DFT results

Calculations on InYSc4N6 (space group #6) with DFT-PBEsol yield a volume of 11.9 Å³/atom. Calculations on Fe6CoNi5 (space group P4/mmm) (+2% biaxial strain in the (001) plane) with DFT-PBEsol yield a volume of 10.9 Å³/atom. Calculations on RhCu3 (space group Cmmm) (+0.75% biaxial strain in the (001) plane) with DFT-PBEsol yield a volume of 12.1 Å³/atom. With DFT-r2SCAN, we obtain for Al3GaN4 (space group #215) a volume of 10.7 Å³/atom.